Calculated properties

1. tetragonal ScFe2Ga4 in I4/mmm, No. 139, at 6 GPa: GGA-PBEsol lattice constant a 6.210 Å, lattice constant c 4.902 Å, density 7.652 g/cm³, mean distance to the nearest neighbour 2.496 Å, shortest distance from Fe to its first shell of neighbours 2.451 Å, longest distance from Fe to its first shell of neighbours 2.553 Å
2. triclinic InGa3Al2As2Sb4 in P1, No. 1, -1% uniaxial strain along [010]: HSE lattice constant a 7.410 Å, lattice constant b 7.346 Å, lattice constant c 7.436 Å, density 5.076 g/cm³, mean distance to the nearest neighbour 2.541 Å, shortest distance from Ga to its first shell of neighbours 2.448 Å